DFT results

When Cd3Hg2Se5 in I-4m2 (-3.6% biaxial strain in the (110) plane) is calculated with DFT-PBEsol, the strain energy is 10.36 meV/atom and the mean biaxial stress (tension positive) is -1.600 GPa.